HSE06 hybrid DFT run on 4H-SiC (P63mc), Sc on Si's site next to interstitial H, on the quasi-cubic site of Si, net spin 1 μB at charge -1 and 0 μB at charge -2, in a metastable form at charge -1 (remark: one charge is never the lowest (negative U); such energies were too low in their lab check) finished: vertical emission energy if radiative (electron capture at charge -1) = 1.14 eV, vertical photoionization energy (electron release from charge -2) = 2.26 eV, vertical emission energy if radiative (hole capture at charge -2) = 0.88 eV, vertical photoionization energy (hole release from charge -1) = 2.00 eV
GGA-PBEsol run on zircon (ZrSiO4), interstitial Cl diffusion, path: the lowest for long-range travel along one line, charge +1 (remark: not checked against measurements) finished: migration barrier = 0.33 eV
DD-r2SCAN run on α-quartz silica, As–Zr complex (AsSi–ZrSi), net spin 0 μB at charge +1 and 1 μB at charge 0 (remark: one charge is never the lowest (negative U); other motions may carry the capture; one vibration describes it poorly; such barriers missed their lab check, and real ones can be far lower) finished: Marcus capture barrier (electron capture at charge +1) = 0.10 eV
PBEsol ΔSCF on r2SCAN+rVV10 geometries run on pristine p(2×2)-reconstructed Ge(100) with buckled dimers, surface Ge atom (bonded to 4 Ge, and to Hf of the adsorbate; 1.8 Å below the adsorbate-free surface's top heavy atom) beside the adsorbed product of the step Hf(NMe2)3* → Hf(NMe2)2* + NMe2* (earlier: Hf(NMe2)4 dissociates at its bond to NMe2), coverage 0.78 per nm² (remark: its lab check passed, but had no case like this; a 3p hole stands in for the 3d one; the product may have lower forms) finished: core-level Ge 3d5/2 binding energy (from the vacuum level of the adsorbate-free surface, calibrated to one measured line) = 33.91 eV, core-level Ge 3d5/2 binding-energy shift (relative to the substrate's own line) = 0.09 eV
RPBE ΔSCF on r2SCAN+rVV10 geometries run on clean RuAl(110) slab, C atom (bonded to H, 2 C and Ru; one of 4 alike) of intact adsorbed (benzene)(1,3-cyclohexadiene)ruthenium, coverage 1.00 per nm² (remark: not checked against measurements; partly dissociated, with a bond stretched by over 18%; at best metastable, as a reacted form is lower) finished: core-level C 1s binding-energy shift (relative to C bonded to H, 2 C and Ru in gaseous Ru(C6H6)(chd), a weighted mean over 8 such atoms, after adding the adsorbate-free surface's work function) = -1.13 eV
HSE06 hybrid DFT run on monoclinic ZrO2 (P21/c), Ge on Zr's site next to a vacancy of O, charge -1, spin 1/2, on the O site with 3 Zr at a mean 2.09 Å, about C1 symmetry, nucleus: O with 3 Zr at 2.08 to 2.16 Å, 2.97 Å from the atom with the most spin finished: net p spin on the atom (in its PAW sphere) = 0.005 electrons
PBEsol with a finer k-mesh on r2SCAN+rVV10 geometries run on a shorted capacitor of monoclinic (P21/c) ZrO2 (001) between Ir(110) electrodes, 8 cation planes thick, clamped to the polar phase's lattice, twofold axis a along the polar phase's long axis, fcc Ir strained to fit the film, abrupt single-domain model (remark: the same calculation in HSE06 missed its lab check) finished: electron barrier (mean of both interfaces) = 1.17 eV, hole barrier (mean of both interfaces) = 2.46 eV
B3LYP-D4/C-PCM run on aqueous-phase intermediate of the oxidation of Si(SiH3)2F-SiH3, a silicon cluster model, at its Si-Si bond by the ClO⁻ anion, 3 further explicit waters, etchant at 1 mol/L, multistep oxidation; at this point: adduct finished: Si-Si distance (bond to the leaving group) = 2.361 Å, Si-O distance (new bond) = 1.953 Å, angle between the new bond and the bond to the leaving group = 86 degrees
PW6B95-D3(BJ)//ωB97X-D3(BJ) run on the gas-phase insertion SiH(CH3)3 + SiF2 → CH3SiH(CH3)SiF2CH3 finished: reaction enthalpy at 298 K = -134.3 kJ/mol
LAK on r2SCAN geometries run on InSb (space group F-43m) doped with 9.0×10²⁰ cm⁻³ Zn occupying 6.25% of the In sublattice, periodic array of neutral dopants, at the undoped r2SCAN+rVV10 lattice, no spin-orbit coupling (remark: the same calculation in HSE06 missed its lab check) finished: computed change in the band gap on doping (between the host-like band edges) = -0.012 eV
harmonic transition-state theory on r2SCAN+rVV10//rev-vdW-DF2 run on the reaction Ru(dmpd)2* → Ru(CH3C(CH)CHC(CH2)CH3)(dmpd)* + H* on Ru(0001) precovered with 0.6 dmpd per nm², 1.59 nm² cell, dmpd: 2,4-dimethylpentadienyl (remark: the same calculation in rev-vdW-DF2 missed its lab check on clean surfaces' barriers; any barrier to entering the layer is left out; may be too fast, as any rise to the separated fragments isn't counted) finished: log10 of the reaction probability per collision from the gas (300 °C, if the layer doesn't block it) = 0.0
ωB97X-D3(BJ) run on gas-phase proton-transfer reaction SiH(CH3)3 + CH3CH2OH → Si(CH3)3(OCH2CH3) + H2 finished: activation entropy at 298 K and 1 bar (from separated reactants, singlet path) = -161.9 J/(mol K), zero-point contribution to the activation enthalpy (from separated reactants, singlet path) = -6.0 kJ/mol
harmonic transition-state theory on r2SCAN+rVV10//rev-vdW-DF2 run on formation of Al(CH3)2* and Cl* from Al(CH3)2Cl* on the Al/Co-terminated CoAl(110) slab with PF3 preadsorbed at a surface density of 3.3 nm⁻², 0.91 nm² cell (remark: the same calculation in rev-vdW-DF2 missed its lab check on clean surfaces' barriers; the energy of spin polarization is rev-vdW-DF2's; the saddle is mainly another motion than the bond's breaking; the slab's lower magnetic state isn't used; may be too fast, as any rise to the separated fragments isn't counted) finished: log10 of the reaction probability per collision from the gas (300 °C, if the layer doesn't block it) = 0.0
HSE06 on r2SCAN geometries run on amorphous InGaO_x (In/Ga = 1/2), O atom (neighbours Ga at 1.90 Å (which has 4 O), Ga at 2.02 Å (5 O), In at 2.04 Å (4 O); 3.97 Å from the defect) at an O vacancy (charge +2; the missing O was bonded to 3 Ga; nearest metals Ga at 2.1 Å, Ga at 2.4 Å, Ga at 2.5 Å, In at 3.2 Å and Ga at 3.3 Å) (remark: such values missed their lab check; a learned potential made the glass) finished: quadrupole coupling C_Q of ¹⁷O = 6.38 MHz, field-gradient asymmetry η = 0.17
r2SCAN meta-GGA run on amorphous InZnO_x (In/Zn = 1/5), H atom (neighbours Zn at 1.66 Å (which has 3 O), In at 1.89 Å (4 O); nearest O at 2.61 and 2.66 Å) at an O vacancy with one H 2.6 Å away (charge +1; as H on metal; the missing O was bonded to 1 In and 3 Zn; the metals nearest to the vacant site are Zn at 2.4 Å, Zn at 2.6 Å, Zn at 2.7 Å, In at 2.9 Å and Zn at 3.1 Å) (remark: such values missed their lab check, which had only other elements; a learned potential made the glass; includes a lasting rearrangement of the glass) finished: quadrupole coupling C_Q of ²H = 0.065 MHz, field-gradient asymmetry η = 0.37
dielectric-dependent range-separated hybrid r2SCAN run on hydrogen adatom on a single layer of TiS3 in vacuum, with no substrate (remark: the same atoms are lower as another defect; such values missed their lab check) finished: transition level above valence band (0/-1) = 1.13 eV, transition level below conduction band (0/-1) = 0.37 eV, transition level relative to the vacuum level (0/-1) = -4.89 eV
HSE06 ΔSCF on r2SCAN geometries run on amorphous GaZnO_x (Ga/Zn = 1/2), O atom (neighbours Ga at 1.84 Å (which has 4 O), Zn at 1.88 Å (4 O), Zn at 1.90 Å (4 O)), defect-free, quenched sample 5 (remark: not checked against measurements; a learned potential made the glass) finished: core-level O 1s binding-energy shift (relative to its element's mean in the defect-free film) = 0.08 eV
rev-vdW-DF2 run on pristine Re(0001), ordered monolayer of the phosphonic acid C12H27O3P (R-PO(OH)2 → RPO3H* + ½ H2, R = dodecyl), 5.08 molecules per nm², 1 per cell (remark: this kind of calculation missed its lab check; such changes were mostly too negative) finished: change in work function on coating = -2.74 eV
r2SCAN-D4//ωB97X-D3(BJ) run on gas-phase insertion Mo((CH3)3CN)2Cl2 + SiH2 → Mo((CH3)3CN)2(SiH2Cl)Cl (remark: the same calculation in ωB97M-V missed its lab check on transition metals' reaction enthalpies) finished: reaction enthalpy at 298 K = -237.0 kJ/mol
PBE0-D3(BJ)/SMD//B3LYP-D4 run on aqueous-phase hydrolysis of the Hf-O linkage by water in the Hf(OH)3-OHf(OH)3 cluster representing HfO2, 1 further explicit water, in pure water, hydrolysis (remark: this method missed its lab check; includes the metal's uptake of water; the metal may hold too few waters; forms with a further bridge, which can be much lower, were left out) finished: Gibbs energy of the reactant complex relative to the separated reactants (25 °C) = -23.3 kJ/mol, Gibbs energy of the transition state relative to the separated reactants (Hf-O breaks, 25 °C) = 14.2 kJ/mol, Gibbs energy of the product complex relative to the separated reactants (25 °C) = 8.5 kJ/mol
r2SCAN meta-GGA run on dimolybdenum nitride (I41/amd), Fe-on-Mo substitution (FeMo) (remark: not checked against measurements; the host's order may not be its lowest; the perfect host can distort, which makes this less sure; the ideal crystal is unstable in this method; may not be converged with the cell's size) finished: solution energy (against bulk Fe and bulk Mo) = 0.24 eV
optB88-vdW//rev-vdW-DF2 run on Mo(PF3)5 on Si-terminated Mo5Si3(110) (remark: the same calculation in rev-vdW-DF2 missed its lab check) finished: formation energy (against Mo(s), HF(g), PH3(g) and H2(g)) = -11.11 eV
ωB97M-V//ωB97X-D3(BJ) run on gas-phase ligand exchange between Hf(C2H5)F3 and Zn(C2H5)2 to form Hf(C2H5)2F2 and Zn(C2H5)F (remark: not checked against measurements) finished: reaction enthalpy at 298 K = 112.2 kJ/mol, Gibbs energy of reaction at 100 °C and 1 bar = 112.5 kJ/mol, Gibbs energy of reaction at 200 °C and 1 bar = 112.6 kJ/mol, Gibbs energy of reaction at 300 °C and 1 bar = 112.7 kJ/mol, Gibbs energy of reaction at 400 °C and 1 bar = 112.8 kJ/mol
transition-state theory on RPBE with PBEsol's prefactor run on single W adatom at an A step (with a square microfacet) of Rh(111) (remark: the same calculation in r2SCAN+rVV10 missed its lab check on barriers; the adatom is metastable, as it's lower once it enters or rearranges the surface) finished: rate per path of hopping on the terrace (25 °C) = 310000 s⁻¹, rate per path of hopping on the terrace (100 °C) = 7.7e+06 s⁻¹, rate per path of hopping on the terrace (250 °C) = 3e+08 s⁻¹, rate per path of hopping on the terrace (400 °C) = 2.3e+09 s⁻¹